atomic Si adsorbed on Si-terminated TaSi2(10-12) precovered with 7.9 Si per nm² (slab area 1.53 × 10⁻¹⁴ cm² per cell) was studied in rev-vdW-DF2, where its net Bader charge on the adsorbate equals 0.19 e, its work function change on adsorption equals -0.01 eV and its highest harmonic wavenumber of the adsorbate equals 301 cm-1. HCl adsorbed on the Si-terminated NiSi₂(111) surface pre-covered by 5.2 Cl nm⁻² (slab area 1.15 × 10⁻¹⁴ cm² per cell) was studied in rev-vdW-DF2, where its net Bader charge on the adsorbate equals 0.03 e, its work function change on adsorption equals -0.07 eV and its highest harmonic wavenumber of the adsorbate equals 2572 cm-1. Within rev-vdW-DF2, SiH₂CH₃ on CH₃-covered, Si-terminated Mo₃Si(110) (CH₃ coverage 7.4 nm⁻²) (slab area 1.35 × 10⁻¹⁴ cm² per cell) (remark: the layer has a lower arrangement that the search missed) is found to have a net Bader charge on the adsorbate of -0.29 e, a work function change on adsorption of -0.18 eV and a highest harmonic wavenumber of the adsorbate of 3044 cm-1. Within r2SCAN+rVV10, EtOH adsorbed on Si(111), with one OH on each top Si atom (coverage 0.87 per nm², intact) (remark: an idealized termination) is found to have a net Bader charge on the adsorbate of 0.03 e and a vacuum level shift on adsorption of -0.31 eV. TaCl₅ adsorbed on the Al-terminated Al₃Ta(110) surface pre-covered by 17.2 H nm⁻² (slab area 1.4 × 10⁻¹⁴ cm² per cell) was studied in rev-vdW-DF2 (remark: the surface itself rearranges; it may split as it lands; the search may have missed a lower arrangement of the layer; may include a further rebuilding of the surface), where its net Bader charge on the adsorbate equals -0.40 e, its work function change on adsorption equals 0.25 eV and its highest harmonic wavenumber of the adsorbate equals 376 cm-1. Ru(EtCp)2 adsorbed on bare In0.5Ga0.5As(110) (non-dissociative adsorption, θ = 0.51 nm⁻²) was studied in r2SCAN+rVV10 (remark: the alloy is an ordered stand-in), where its net Bader charge on the adsorbate equals 0.01 e and its vacuum level shift on adsorption equals -0.49 eV. Within rev-vdW-DF2, Ir(hfac)(CO)2 adsorbed on Ir(111) precovered with 5.0 O per nm² (1.61 nm² cell, hfac: hexafluoroacetylacetonate) is found to have a net Bader charge on the adsorbate of -0.17 e, a work function change on adsorption of -0.26 eV and a highest harmonic wavenumber of the adsorbate of 3144 cm-1. Within rev-vdW-DF2, the CCCHCHCH ring adsorbed on Pt(111) is found to have a net Bader charge on the adsorbate of -0.13 e, a work function change on adsorption (one adsorbate per 1.29 nm²) of -0.73 eV and a highest harmonic wavenumber of the adsorbate of 3138 cm-1. Within r2SCAN+rVV10, CH4 adsorbed on bare TiC(100) (coverage 0.82 per nm², intact) is found to have a net Bader charge on the adsorbate of -0.03 e and a work function change on adsorption of -0.10 eV. SiHCl2 adsorbed on Co/Si-terminated CoSi(100) precovered with 1.9 (Cp) per nm² (1.56 nm² cell) was studied in rev-vdW-DF2, where its net Bader charge on the adsorbate equals -0.18 e, its work function change on adsorption equals 0.21 eV and its highest harmonic wavenumber of the adsorbate equals 1646 cm-1. SiClF₂(ads) on Ti₅Si₃(0001) with Si/Ti termination was studied in rev-vdW-DF2 (remark: the program warned about an electronic state), where its net Bader charge on the adsorbate equals -0.85 e, its work function change on adsorption (one adsorbate per 1.44 nm²) equals 0.25 eV and its highest harmonic wavenumber of the adsorbate equals 822 cm-1. Within rev-vdW-DF2, atomic Rh adsorbed on Si-terminated MnP-type RhSi(011) (axes b < a < c) precovered with 15.2 Si per nm² (slab area 1.58 × 10⁻¹⁴ cm² per cell) is found to have a net Bader charge on the adsorbate of -0.79 e, a work function change on adsorption of 0.01 eV and a highest harmonic wavenumber of the adsorbate of 182 cm-1.